Computed values

crystal  symmetry  method  remark  mixing energy relative to Be2Zn3Se2Te3 and Be2Zn3S2Te3 in the Cm structure [meV/atom]
Be2Zn3SeSTe3  Pm, monoclinic  revPBE  doubtful: it includes the strain energy of another functional's geometry  0.859
Be4Zn6Se3STe6  Pm, monoclinic  GGA-PBE  doubtful: the cell and its end members may not have kept one structure  5.154